PBEsol gives CaSbO$_{3}$ (R$\bar{3}$) a calculated bandgap of 1.51 eV. LDA predicts that BaGe$_{5}$ (P6/mmm) has a calculated bandgap of 0.00 eV.